DFT results

crystal & space group & system & functional & remark & result \\
\hline
silicon-doped P6₃mc GaN with 1.39% substitution on the nitrogen sublattice (6.1×10²⁰ dopant atoms/cm³) & - & periodically repeated neutral dopants, lattice constants fixed at the undoped r2SCAN values, no SOC & TASK on r2SCAN geometries & not checked against measurements & calculated average energy above Ev of the dopant-induced gap band in the minority-spin channel 1.03 eV; calculated bottom of the in-gap minority-spin impurity band, measured from the valence band maximum 0.80 eV; calculated top of the minority-spin in-gap impurity band relative to the VBM 1.19 eV; percentage occupancy of the spin-down (minority) impurity band in the gap 67 %; Si character of the minority-spin in-gap impurity band 22 %; degree of localisation of the minority-spin in-gap impurity band on the atoms neighbouring Si 27 % \\
clean (110)-oriented RuAl surface & - & Si atom (in ISi; bonded to I, and to 2 Ru of the surface) of reacted SiI4 (split into ISi (on Ru) and 3 × I (on Ru)), adsorbed at a surface density of 1.00 × 10¹⁴ per cm² & r2SCAN+rVV10 & other products may be lower & Si–I bond length 2.45 Å; d_min(Si_ads–Ru_surf) 2.21 Å; d_max(Si–Ru) to the surface 2.30 Å; vertical distance above the highest heavy atom of the adsorbate-free surface 1.8 Å \\
Mo & Im-3m & V replacing Mo at the coherent twin interface with (112) twin plane & r²SCAN & not checked against measurements & segregation energy at the site closest to the fault plane (negative = bound) 0.139 eV; minimum segregation energy among sites near the fault, negative if attractive 0.084 eV \\
alpha-Al2O3 & - & point defect Sb_Al, lowest-energy configuration for each charge state & HSE06 & not checked against measurements & relaxation volume (charge state -1, electron reservoir at the VBM) 18.2 Å^3; relaxation volume for q = -1, EF at the CBM 10.0 Å^3 \\
system of one He atom and an unsupported 1H-WS2 monolayer with one vacant S site in its upper face & - & transition-state structure for through-plane transport & r2SCAN+rVV10 & - & height above the sheet's mid-plane -0.72 Å; in-plane distance from the defect centre 1.72 Å; Bader effective charge of He -0.11 e; nearest-neighbor distance from guest He to sheet W 1.72 Å; pore expansion (mean in-plane displacement of the nearest atoms away from the guest) 0.17 Å; displacement of the most displaced sheet atom 0.29 Å \\
NiAl & Pm-3m & N migration by the interstitial mechanism, under 1 bar each of NH3 and H2, as if the solution stayed dilute and no compound formed & r2SCAN+rVV10 + harmonic transition-state theory on rescaled r2SCAN geometries and vibrations & not checked against measurements & log10 permeability in atoms/(m·s) at 100 °C -10.9; log10 permeability in atoms/(m·s) at 400 °C 4.6; log10 permeability in atoms/(m·s) at 800 °C 12.0 \\
NH2/H-terminated AlN(10-10) (one NH2 on each surface Al, one H on each surface N) & - & band of the antisymmetric N-H stretch of weakly hydrogen-bonded NH2 bonded to Al (6 modes per cell), cell area 0.9 nm² & PBEsol & - & mean bond length ⟨r⟩ of the stretching bonds 1.024 Å \\
surface decomposition of NiCl2* to NiCl* + Cl* on the Si termination of NiSi2(111) & - & - & RPBE//rev-vdW-DF2 & this method puts whole depositions too far uphill & reaction energy for separately adsorbed reactants and products -0.98 eV \\
gas-phase dissociative ionization e⁻ + ZnMe2(NMe3) → ZnMe2⁺ + NMe3 + 2 e⁻ & - & - & r2SCAN-D4//ωB97X-D3(BJ) & not checked against measurements & thermodynamic threshold energy at 0 K 9.15 eV \\
Co & Fm-3m & cleavage on the (100) plane, cut between atomic planes 1.73 Å apart & PBEsol & - & maximum local magnetic moment at a rigid opening of 1.05 Å 1.85 Bohr magnetons; maximum local magnetic moment at a rigid opening of 1.4 Å 1.87 Bohr magnetons; maximum local magnetic moment at a rigid opening of 1.9 Å 1.88 Bohr magnetons; maximum local magnetic moment at a rigid opening of 2.6 Å 1.87 Bohr magnetons; maximum local magnetic moment at a rigid opening of 3.6 Å 1.87 Bohr magnetons; largest site magnetic moment with the two halves moved rigidly far apart 1.86 Bohr magnetons \\
asymmetric 22.6° grain boundary (13 -11 3)/(7 13 -9) (Σ13) in fcc Rh & - & - & LAK + Landauer transport & the same calculation in r2SCAN missed its lab check & specific resistance 0.384 fΩ m²; R̄ (incident from (13 -11 3) grain) 47.4 %; R̄ (incident from (7 13 -9) grain) 46.5 %; G/A (Landauer) 1.222 ×10¹⁵ S/m² \\
an O vacancy in amorphous In-Ga-Zn oxide (In:Ga:Zn = 1:2:1) & - & mean over samples & r²SCAN & a learned potential made the glass; not checked against measurements & activation energy for long-range migration out of the deepest trap site, charge +2 1.51 eV \\
gas-phase reaction Ta(NtBu)(NMe2)3 → Ta(NtBu)H(NMe2)2 + MeN=CH2 & - & - & ωB97M(2)//PBE0-D3(BJ) & not checked against measurements & enthalpy of reaction at 298 K 186.2 kJ mol⁻¹ \\
the gas-phase reaction Ir(cod)Cp → Ir(cyclo[CH2CH2CHCHCH2CHCHCH])Cp + H & - & cod: 1,5-cyclooctadiene & rev-vdW-DF2//PBE0-D3(BJ) & not checked against measurements & enthalpy of reaction at 298 K 371.4 kJ mol⁻¹ \\
amorphous In-Ga-O (In:Ga = 1:2) & - & - & HSE06 & a learned potential made the glass & In contribution to the valence band maximum 3 %; Ga contribution to the valence band maximum 3 %; O contribution to the valence band maximum 95 % \\
a free-standing (101) film of 5 cation layers cut from tetragonal (P42/nmc) ZrO2 & - & indexed on a 3.6 × 3.6 × 5.2 Å cell, with 1 HCl taken up on each face per 45 Å² cell & r2SCAN+rVV10 & not checked against measurements & effective coordination number in cation layer 1 from the surface, averaged over both faces 5.9; effective coordination number in cation layer 2 from the surface, averaged over both faces 6.7; effective coordination number in cation layer 3 from the surface, averaged over both faces 6.7 \\
a-SiO2 surface with OH coverage of 4.1 nm⁻² & - & etch step (*O)3SiF + Cl2(g) → (*O)2SiClF + *OCl (Cl2 breaking the Si-O back bond), site: Si, initial bonds: F 1.58 Å, O 1.60 Å, O 1.61 Å, O 1.63 Å, bond broken: 1.63 Å, cell area: 1.45 nm² & transition-state theory on rev-vdW-DF2//r2SCAN+rVV10 & r2SCAN+rVV10 missed its lab check on barriers; a lower path may exist; one patch of a glass that a learned potential made; one site of one small amorphous model; the reference surface relaxed to a lower form; the surface is metastable, as it has a lower form & log10 of the rate of passage through the TS in s⁻¹ per free site from the gas-phase reactant at 1 Torr and 25 °C -41.8; log10 of the rate of passage through the TS in s⁻¹ per free site from the gas-phase reactant at 1 Torr and 250 °C -22.7; log10 of the rate of passage through the TS in s⁻¹ per free site from the gas-phase reactant at 1 Torr and 600 °C -12.5; log10 of the rate constant in s⁻¹ for reaction from the adsorbed state at 25 °C -38.2; log10 of the rate constant in s⁻¹ for reaction from the adsorbed state at 250 °C -16.6; log10 of the rate constant in s⁻¹ for reaction from the adsorbed state at 600 °C -5.1 \\
V_O defect in amorphous In-Ga-Zn oxide, In/Ga/Zn = 1/1/2 & - & O environment 2In + 2Zn, 5-site mean & HSE06 & a learned potential made the glass; not checked against measurements; the RPA puts such levels lower in energy; some of its traps are shallow in r2SCAN, and may ionise in a larger cell & Ec − E(+2/0), both charge states taken after any downhill hop 0.33 eV \\
a-In-Ga-Zn-O (In:Ga:Zn = 3:1:1) containing an H_i defect & - & charge state +1, H forms a hydroxyl on an O with three In neighbours (2.27, 2.28, 2.29 Å), nearest other O 2.41 Å from H & r²SCAN & a learned potential made the glass; this method's wavenumbers just missed their lab check & harmonic O-H stretching frequency 3726 cm⁻¹; O-H bond length 0.967 Å; Bader charge of the hydrogen atom 0.55 e \\
Pt(001)/P4mm-PbTiO3(001)/Pt(001) junction in short circuit & - & 16 cation planes thick, ending in TiO2 below and PbO above, fcc Pt strained to fit the film, abrupt single-domain model, polarized toward the top interface & RPBE on r2SCAN+rVV10 geometries & the same calculation in HSE06 missed its lab check & n-type SBH (polarization away from the interface) 0.84 eV; electron Schottky barrier height with polarization pointing toward the interface 0.78 eV; depth of the valence-band maximum below the electrode Fermi level (P away from the interface) 0.95 eV; depth of the valence-band maximum below the electrode Fermi level (P toward the interface) 1.01 eV \\
gas-phase dissociative ionization e⁻ + Fe(CO)4(NCMe) → Fe(CO)4 + MeCN⁺ + 2 e⁻ & - & NCMe: acetonitrile & B2GP-PLYP-D3(BJ)//ωB97X-D3(BJ) & not checked against measurements; the double hybrid and the other functionals disagree; a ground state's spin is unsure; spin-contaminated & thermodynamic threshold energy at 0 K 14.47 eV \\
reaction Ru(CH3C(O)CHC(CH2)O)(acac)2* → Ru(acac)2* + CH3C(O)CHC(CH2)O* on Ru(10-15) & - & acac: acetylacetonate & harmonic transition-state theory on RPBE//rev-vdW-DF2 & - & lg(k_fwd/s⁻¹) at 200 °C 10.5; lg(k_fwd/s⁻¹) at 300 °C 11.1; lg(k_fwd/s⁻¹) at 400 °C 11.6; log10(k_rev/s⁻¹) at 300 °C, per site at unit coverages -1.7 \\
amorphous SiC:H with a hydrogen content of 42 at.% (simulation cell Si40C44H60) & - & reaction Si-Si + H2O → Si-OH + H-Si of one molecule with one Si-Si bond, at the bond with the lowest-energy activated complex found & r2SCAN+rVV10 & barely checked against measurements; the glass is a bond-switching model; probably about 0.2 eV too low, to judge by coupled cluster on molecules & activation barrier ΔE‡ referenced to the molecule's most stable precursor state at the bond 1.70 eV \\
gas-phase dissociative electron attachment e⁻ + Htfac → CH3C(O)CHCCF3 + OH⁻ & - & parent molecule: trifluoroacetylacetone (enol) & ωB97M-V//ωB97X-D3(BJ) & not checked against measurements & thermodynamic threshold energy at 0 K 3.49 eV \\